According to r2SCAN, Cs2MoI6 in P-3m1 has a net moment of 0.22 μB/atom. According to PBEsol, BaMgO2 in P4/mmm, no. 123 has an elastic constant C44 of 50.63 GPa, a Poisson's ratio (Hill average) of 0.276, a longitudinal speed of sound in a polycrystal of 5.693 km/s, a transverse speed of sound in a polycrystal of 3.168 km/s and an elastic Debye temperature of 413.4 K. At the r2SCAN level, In2BiTe in P4/mmm, no. 123 shows a volume of 30.4 Å³/atom. According to TM, TiPt2Al in Fm-3m, no. 225 has a volume of 15.0 Å³/atom. At the PET-OMAD-S (machine-learned potential) level, CaAg2Ga3 in P6/mmm, no. 191 (remark: without LO-TO splitting) shows a top optical phonon of 226 cm-1. According to PET-OMat-S (machine-learned potential), V4TaC5 in I4/m, no. 87 has an elastic constant C44 of 174.2 GPa, a Poisson's ratio (Hill average) of 0.219, a longitudinal speed of sound in a polycrystal of 8.278 km/s, a transverse speed of sound in a polycrystal of 4.963 km/s and an elastic Debye temperature of 771.2 K. According to r2SCAN, Sn2GeSe3 in C2/c, no. 15 has an energy of formation of -0.31 eV/atom. According to PET-OMat-S (machine-learned potential), stannite Cu2HgGeS4 in I-42m, no. 121 (under biaxial strain of +2% in the (100) plane, other dimensions fixed) has an energy relative to the unstrained cell of 7.004 meV/atom and a mean in-plane stress, positive in tension of 2.611 GPa.